First-principles data

beta-ZnC2O4; hybrid DFT (HSE06); calculated band gap: 5.14 eV